Crystal & Space group & System & Functional & Remark & Result \\
\hline
surface reaction Sc(CH$_{3}$)Cl$_{2}$(ads) + H(ads) → ScCl$_{2}$(ads) + CH$_{4}$(ads) on Al/Sc-terminated Al$_{3}$Sc(111) & - & - & optB88-vdW//rev-vdW-DF2 & the same calculation in rev-vdW-DF2 missed its lab check; the saddle is only one stage's, and another may be higher; DFT didn't follow the whole path & activation energy relative to the separately adsorbed reactants 0.83 eV \\
VF(H$_{2}$O)$_{5}$²⁺ (aq) & - & octahedral, triplet & B3LYP-D4/C-PCM with 12 explicit outer waters & - & average V–F bond length 1.853 angstrom; mean V–O(H2O) bond length 2.050 angstrom; number of hydrogen bonds accepted from the solute by outer-shell water molecules 10; no. of H-bonds accepted from outer H₂O 1 \\
aqueous cleavage of the Si-O bond of Si(CH3)3-OSiH3 (a cluster model of a low-k organosilicate) by water (helped by acetic acid) & - & 3 further explicit waters, etchant at 1 mol/L, direct path with no adduct & ωB97M-V/C-PCM//B3LYP-D4 & this method missed its lab check; the change with temperature is unreliable & per-bond log10 TST rate (rate in s⁻¹) for 1 M etchant at T = 80 °C -5.3 \\
single Ru adatom on Ta(110) with Sn in a quarter of its top layer & - & - & RPBE & the same calculation in r2SCAN+rVV10 missed its lab check on metal adatoms; the added element's arrangement is assumed & ΔE$_{ads}$ from the free atom (negative = exothermic) -5.794 eV \\
trimethylsilylated α-cristobalite SiO$_{2}$(101) with 2.4 OSiMe3 and 2.4 OH per nm² & - & etch step (*O)Si(CH3)3 + HI(g) → (*O)SiI(CH3)2 + CH4(g) (HI replacing CH3), 1.63 nm² cell & r2SCAN+rVV10 & this method missed its lab check on barriers & reaction barrier with respect to the adsorbed reactant 1.27 eV; transition-state energy relative to the separated reactants 1.11 eV; reverse activation energy from the adsorbed products 2.34 eV; highest overall barrier between any state and a later state, with the desorption step counted 1.27 eV \\
wurtzite GaN doped with 16.7% B on the cation sites & - & (0001) film at +3% biaxial strain, one quasi-random Ga40B8N48 cell, lowest unconstrained path found for polarization reversal in 48 formula units & HSE06 on r2SCAN+rVV10 geometries & - & theoretical energy gap (at the transition state) 2.46 eV \\
α-Al2O3 & R-3c & interstitial Cu, charge 0, spin 1/2, about C1 symmetry, nucleus: O with 4 Al at 1.84 to 2.10 Å and 1 Cu at 2.35 Å, 2.1 Å from the atom with the most spin & HSE & this charge is never the stable one & isotropic hyperfine interaction with the oxygen-17 nucleus -168 MHz; b(¹⁷O) in A∥ = a + 2b -13.8 MHz; Voronoi spin population of the atom 0.099 electrons; local s-channel spin population (PAW-sphere projection) 0.018 electrons; local p-channel spin population (PAW-sphere projection) 0.062 electrons \\
CuAu-I GaAlAs$_{2}$ & - & H-for-As substitution, an ordered alloy & HSE & a further charge may be stable & highest stable charge q 2 e; minimum stable charge q$_{min}$ -2 e \\
Ru(0001)-(2×2) with 0.25 ML of O in hcp sites & - & C atom (bonded to H, 2 C and Hf; one of 10 alike) of intact adsorbed HfCp2Me2, coverage 0.99 per nm² & r2SCAN on r2SCAN+rVV10 geometries & at best metastable, as a reacted form is lower & Bader charge on C in the ground state -0.25 e; highest minus lowest initial-state C 1s core-level shift (CLS) among like atoms 0.22 eV \\
Sr:HfO$_{2}$ in the antipolar Pbca phase, 3.12 cation% Sr, with compensating V_O on 1.56% of O sites & - & clamped to the polar phase's (111) plane at +3% biaxial strain, in its own lowest orientation, one quasi-random Hf31SrO63 cell & HSE06 on r2SCAN+rVV10 geometries & not checked against measurements & highest occupied electronic level measured from that of the polar Pca2_1 film, with energies lined up at the anions -0.03 eV; CBM relative to the polar Pca21 film's CBM, anion-aligned 0.43 eV \\
the gas-phase dissociative ionization e⁻ + AsCl2(SH) → AsCl(SH)⁺ + Cl + 2 e⁻ & - & - & r2SCAN-D4//ωB97X-D3(BJ) & not checked against measurements & thermochemical reaction threshold ΔE(0 K) 11.12 eV \\
interstitial hydrogen in amorphous indium gallium zinc oxide (In:Ga:Zn = 3:1:2) & - & 168-atom sample no. 1 & r2SCAN + transition-state theory & a learned potential made the glass; the activation energy is too high, to judge by measurements & E$_{a}$ of defect diffusion in charge state +1, 100–400 °C 0.96 eV; common logarithm of the pre-exponential diffusion constant D₀ in cm² s⁻¹, charge state +1, 100 to 400 °C -2.5 \\